## TiSi [Pnma, #62], I_i diffusion, I kicks out a host Si in its rest configuration, highest-energy saddle point for 3D diffusion, 3×Si and 4×Ti around I, displaced host Ti
DFT-r2SCAN results
vibrational energy ħω of I in the fixed host (lower of two modes across the path): 23 meV
vibrational energy ħω of I in the fixed host (higher of two modes across the path): 34 meV

## one Sb adatom at the triangular-microfaceted B step of the Au(111) surface
transition-state theory on RPBE with r2SCAN+rVV10's prefactor results
remark: the same calculation in r2SCAN+rVV10 missed its lab check on barriers
rate per path of hopping on the terrace (25 °C): 3.4e+10 s⁻¹
rate per path of hopping on the terrace (100 °C): 8e+10 s⁻¹